Simulation summary

GLLB-SC gives β-P4S5 (remark: doubtful) an average electron effective mass of 0.91 m₀.
LDA gives ZrSi5N8 in Pm (remark: doubtful) an average electron effective mass of 1.18 m₀.
PBEsol gives ZnP4 in P21/c (on the lattice of CdP4) an average electron effective mass of 0.42 m₀.
LDA gives an isolated sheet of Sn3Ge5S4Se4 (isotropic in-plane strain of +3%) (remark: doubtful) an average electron effective mass of 0.27 m₀.
r2SCAN gives Ba3ZrTi2O9 in Amm2 (biaxially strained by +2% in the (001) plane, cell otherwise fixed) an average electron effective mass of 1.67 m₀.
r2SCAN gives TiO2 in Fm-3m (constrained to the ZrO2 lattice) an average electron effective mass of 1.09 m₀. As measured, unstrained TiO2 (anatase, I41/amd) has an electron mass of 1 m_e (approximate).
WC predicts that CdZnTe2 in P3m1 has an average electron effective mass of 0.05 m₀.
PBEsol gives GaAl2N3 in Cm ((010)-plane biaxial strain: +1.5%) an average electron effective mass of 0.26 m₀.